Computed values

uncovered monoclinic HfO₂ (-111), ligand transfer O* + CF4 → O-CF3* + F*, which hands F to a top Hf atom (originally bonded to 6 O), surface unit cell of 1.31 nm² by RPBE//r2SCAN+rVV10 (remark: not checked against measurements) -> adsorption energy before reaction (negative if bound) 0.28 eV, reaction energy (from the separated reactants to the product) -1.07 eV
clean Ti(0001), reaction MoCl5 → MoCl4* + Cl* (dissociative adsorption), surface cell area 1.19 nm² by RPBE//r2SCAN+rVV10 (remark: not checked against measurements; its electronic state is in doubt; r2SCAN+rVV10's magnetism here may be an artefact) -> adsorption energy before reaction (negative if bound) -6.52 eV, reaction energy (from the separated reactants to the product) -8.12 eV
stepped H-covered Si(001)-(2×1) with SB steps of the nonrebonded type, reaction Si2H6(g) + H* → Si2H5* + H2(g) (exchange with a surface group; the molecule's Si atom gives one of its own H atoms to the leaving group, and takes the surface's) at a surface Si atom at a step's edge, surface cell area 4.73 nm² by ωB97M-V//r2SCAN+rVV10 with a CCSD(T) cluster correction (remark: not checked against measurements) -> adsorption energy before reaction (negative if bound) -0.39 eV, reaction energy (from the separated reactants to the separated products) -0.18 eV, reaction energy (from the separated reactants to the adsorbed products, before desorption) -0.21 eV, desorption energy of the gaseous product 0.03 eV
α-quartz SiO₂(0001) with 9.7 geminal OH groups per nm², etch step (*O)Si(OH)3 + HCOOH(g) → *OH + Si(OCHO)(OH)3(g) (HCOOH breaking the last Si-O back bond; once the site has reacted with 1 H2O), surface unit cell of 1.44 nm² by r2SCAN+rVV10 (remark: not checked against measurements) -> adsorption energy before reaction (negative if bound) -0.76 eV, reaction energy (from the separated reactants to the separated products) 0.99 eV, reaction energy (from the separated reactants to the adsorbed products, before desorption) -0.23 eV, desorption energy of the gaseous product 1.22 eV
(0001)-oriented beta-Si₃N₄ with surface concentrations of 6.0 NH₂/nm2 and 6.0 NH/nm2, reaction N-H* + SiH2I2 → N-SiHI2* + H2 (first ligand exchange), 1.50 nm² surface cell by HSE06-D3(BJ)//r2SCAN+rVV10 with a CCSD(T) cluster correction (remark: not checked against measurements) -> adsorption energy before reaction (negative if bound) -0.76 eV, reaction energy (from the separated reactants to the separated products) -1.25 eV, reaction energy (from the separated reactants to the adsorbed products, before desorption) -1.31 eV, desorption energy of the gaseous product 0.06 eV
SnF₄ (001) surface, ligand transfer F* + TiCl4 → Cl* + TiFCl3, which hands Cl to a top Sn atom (originally bonded to 6 F), surface unit cell of 1.65 nm² by r2SCAN+rVV10 (remark: not checked against measurements) -> adsorption energy before reaction (negative if bound) -0.46 eV, reaction energy (from the separated reactants to the separated products) -0.51 eV, reaction energy (from the separated reactants to the adsorbed products, before desorption) -1.11 eV, desorption energy of the gaseous product 0.60 eV
H-terminated Si₀.₅Ge₀.₅(001)-(2×1) at the in-plane lattice parameter of Si (−2.0% strain), reaction PH3(g) + H* → PH2* + H2(g) (exchange with a surface group; the two bonds swap partners) at a surface Si atom, surface cell area 2.36 nm² by r2SCAN+rVV10 (remark: not checked against measurements; one random arrangement of the alloy) -> adsorption energy before reaction (negative if bound) -0.22 eV, reaction energy (from the separated reactants to the separated products) -0.28 eV, reaction energy (from the separated reactants to the adsorbed products, before desorption) -0.31 eV, desorption energy of the gaseous product 0.03 eV
a-Al₂O₃ with 7.2 F atoms/nm², etch step *AlF + HCl(g) → *AlF-Cl + H (on 1 O) (HCl splitting its H-Cl bond), at a site with one Al that starts bonded to F at 1.78, O at 1.80, O at 1.88, O at 1.88 and O at 1.88 Å, 1.11 nm² cell by r2SCAN+rVV10 (remark: not checked against measurements; one patch of a glass that a learned potential made; one site of one small amorphous model; the surface is metastable, as it has a lower form) -> adsorption energy before reaction (negative if bound) -0.68 eV
zinc-blende ZnS(110), with one H2S for each top Zn, a third of them split into SH and H, reaction S-H* + Hf(NMe2)4 → S-Hf(NMe2)3* + HNMe2 (first ligand exchange), 1.22 nm² cell by RPBE//r2SCAN+rVV10 (remark: not checked against measurements; the reference surface relaxed to a lower form) -> adsorption energy before reaction (negative if bound) 0.81 eV, reaction energy (from the separated reactants to the separated products) -0.26 eV, reaction energy (from the separated reactants to the separated products, at the best site found) -0.42 eV, reaction energy (from the separated reactants to the adsorbed products, before desorption) 0.40 eV, desorption energy of the gaseous product -0.66 eV
bare TiN(100) surface, reaction SiH(NMe2)3 → SiH(NMe2)2* + NMe2* (dissociative adsorption), surface cell area 1.16 nm² by RPBE//r2SCAN+rVV10 (remark: not checked against measurements; its electronic state is in doubt) -> adsorption energy before reaction (negative if bound) 1.32 eV, reaction energy (from the separated reactants to the product) 1.42 eV, reaction energy (from the separated reactants to the product, at the best site found) 0.65 eV
clean Ir(111), reaction N2H4 → NHNH2* + H* (dissociative adsorption), surface cell area 1.02 nm² by r2SCAN+rVV10 (remark: not checked against measurements) -> adsorption energy before reaction (negative if bound) -1.85 eV, reaction energy (from the separated reactants to the product) -1.73 eV, reaction energy (from the separated reactants to the product, at the best site found) -2.16 eV
bare Ge₀.₈₇₅Sn₀.₁₂₅(001)-2×1 surface, epitaxially strained to germanium (−1.9%), reaction BH3(g) → BH2* + H* (dissociative adsorption) at the two atoms of one dimer (bare Ge and bare Ge), surface cell area 2.56 nm² by rev-vdW-DF2//r2SCAN+rVV10 (remark: not checked against measurements; one random arrangement of the alloy) -> adsorption energy before reaction (negative if bound) -1.17 eV